At the PBEsol level, LiC2S2 in C2/m (remark: doubtful) shows a static dielectric constant ε_0 of 9.8.